Simulation summary

At the rev-vdW-DF2//r²SCAN+rVV10 level, SiHMe3 adsorbed on α-quartz SiO2(0001) with 9.7 geminal silanols per nm² (0.70 intact molecules per nm²) (remark: the same calculation in r2SCAN+rVV10 missed its lab check) shows an adsorption energy, negative when adsorption is favourable of -0.33 eV. At the rev-vdW-DF2 level, BuPO3H2 adsorbed on bare β-Mo2N(001) (0.69 intact molecules per nm²) (remark: the same calculation in r2SCAN+rVV10 missed its lab check; partly dissociated, with a bond stretched by over 18%; the surface is metastable, as it has a lower form; at best metastable, as a reacted form is lower in r2SCAN+rVV10) shows an adsorption energy, negative when adsorption is favourable of -2.67 eV.